Task: estimate the PBE+D3(BJ) result for a 2D sheet of trigonal PtSTe (space group P3m1) (1 layer) (remark: doubtful).
Answer: electron affinity 3.90 eV

Task: estimate the RPBE result for monoclinic Sc$_2$TiSiO$_7$(010) surface (space group Cm) (8.8 Å film) (remark: doubtful: it includes the strain energy of another functional's geometry).
Answer: surface energy 1.06 J/m²